{"formula": "melt-quenched amorphous InGaZnO4 (quench rate 270 K/ps)", "case": "O atom (bonded to 1 Ga and 3 Zn at 1.83 to 2.15 Å), defect-free quenched configuration #8", "xc": "r2SCAN with semicore states", "remark": "such values missed their lab check; a learned potential made the glass", "quadrupole coupling C_Q of ¹⁷O [MHz]": -3.17}